At the OFR2 level, Zn_Ni in beta1-Ni3Si (1 out of 24) (remark: doubtful: it includes the strain energy of another functional's geometry) shows a ΔE_sub of 0.47 eV.

According to r²SCAN, the ZnAgAu2 (10-10) surface (space group R-3m) (film thickness 8.4 Å) (remark: doubtful: the cells may differ in a second way, such as a distortion that only some of them made, so their differences needn't come from the stated change) has an average nearest-neighbor distance of 2.650 Å, a geometric slab thickness excluding atomic radii of 8.912 Å and a shortest interatomic distance d_min of 2.539 Å.

According to SOGGA, V_In^0 (site 1 of 5) in Ga3In5Se4S4 (space group P3m1) (supercell size: 48 atoms, reference: pure elements) (remark: doubtful: it includes the strain energy of another functional's geometry) has an energy of formation of 2.28 eV.

At the LDA level, the InZnZr2 (110) surface (space group P4/mmm) (film thickness 4.3 Å) shows a mean density of states in a window of roughly ±0.2 eV centred on E_F of 1.812 states/eV per atom.

According to r²SCAN, the AlGa4PSb4 (100) surface (space group Imm2) (film thickness 8.5 Å) has an E_surf of 0.60 J/m^2.

According to r²SCAN, V_Cr^0 in Al6CrTi (space group P4/mmm) (supercell size: 32 atoms, reference: pure elements) has an energy of formation of 1.52 eV.

According to r2SCAN+rVV10, Mn2LaBSi2 (space group P4/mmm) has a mean density of states in a window of roughly ±0.4 eV centred on E_F of 0.363 states/eV per atom, a spin polarisation of the electronic states near the Fermi level of -17.09 % and a largest atomic spin magnetic moment of 2.801 μB.

According to vdW-DF2, a neutral W vacancy in WMn2 (space group Fd-3m) (24-atom cell, W-rich) (remark: doubtful: it includes the strain energy of another functional's geometry) has an energy of formation of 2.41 eV.

At the PBEsol+DMFT level, Ga_Al (12-fold site) in Al8Fe4Hf (space group I4/mmm) (1 out of 32) shows a maximum long-time d-shell magnetic moment in the paramagnetic phase of 0.899 μB and a largest instantaneous d-shell magnetic moment of 1.863 μB.

At the MACE-MPA-0+D3(BJ) (machine-learned potential) level, MoWSnS6 (space group Cm) (remark: without LO-TO splitting) shows a top zone-centre optical mode of 408 1/cm.

At the PBEsol level, the GaIn2As2Sb (10-10) surface (space group P-3m1) (film thickness 6.8 Å) shows an E_surf of 0.58 J/m^2.

At the r²SCAN level, a neutral Si vacancy (next to 4 Si) in Ge3Si5 (space group I-42m) (64-atom cell) shows an avg. 1NN radial relaxation around the defect (+ outward, − inward) of -0.220 Å and a maximum displacement of a host atom from its unrelaxed position of 0.226 Å.

According to SevenNet-l3i5 (machine-learned potential), the Ga2Ni2YMg (10-10) surface (space group P-3m1) (film thickness 14.4 Å) has an E_surf of 1.27 J/m^2.

At the PBEsol level, Au_Pt in Al6PtTb2Si4 (space group R-3m) (1 out of 4) shows a cell length a of 4.137 Å, a c-axis lattice parameter of 50.33 Å, a mean dopant-site bond length (CN = 8) of 2.575 Å and a ΔV_atom/V_atom of 0.296 %.

According to r2SCAN+SOC, the CoAsS (010) surface (space group Pmn2_1) (film thickness 13.6 Å) has a work function of 4.65 eV.

At the WC level, the Al6Ga2Fe (10-10) surface (space group P-62m) (film thickness 12.1 Å) shows a mean density of states in a window of roughly ±0.2 eV centred on E_F of 0.393 states/eV per atom, a spin polarisation of the electronic states near the Fermi level of 1.50 % and a largest atomic spin magnetic moment of 0.609 μB.

At the HSE06 level, CsHSe (space group P2_1/m) shows a calculated E_g (direct) of 3.670 eV and a hole conductivity effective mass (directional harmonic mean) of 1.046 m0.

At the rVV10 level, SnNiTiS3 (space group P2_1/m) shows a G_H of 22.61 GPa, a modulus of elasticity (Hill average) of 58.17 GPa and a Hill-averaged Poisson ratio of 0.286.

According to HISS+SOC, a sheet of PtTe2 (space group P6_3mc) (1 layer thick) has an E_vac − E_VBM of 4.72 eV.

At the PBEsol level, Cr2CaB6 (space group Immm) shows a cell length a of 3.014 Å, a lattice constant b of 6.519 Å and a c-axis lattice parameter of 8.252 Å.

At the PBEsol level, W3GeSi5 (space group Fmm2) shows a mean density of states in a window of roughly ±0.4 eV centred on E_F of 0.150 states/eV per atom.

According to HSE06, Zn_Si in WHfSi (space group Pnma) (1 out of 8) has a mean density of states in a window of roughly ±0.4 eV centred on E_F of 0.251 states/eV per atom.

According to PBEsol, Cr_Mg (6-fold site) in Nb6Mg3O11 (space group P-3m1) (1 out of 6) has a largest atomic spin magnetic moment of 2.251 μB.

According to HSE06, Mg3Cd3SSe5 (space group Cm) (remark: doubtful: it includes the strain energy of another functional's geometry) has a mixing energy relative to Cd6SSe5 and Mg6SSe5 in the P31m structure of 5.377 meV atom⁻¹.